Q: What does mBEEF give for CaH2 [Fm-3m, No. 225] ((001) biaxial strain, ε = +1%)?
A: The energy relative to the unstrained structure is 1.196 meV per atom and the mean in-plane normal stress in the tension-positive convention is 1.098 GPa.

Q: What does GFN1-xTB (tight binding) give for Ga5N4Sb [R3m]?
A: The volume per atom is 14.9 Å^3/atom.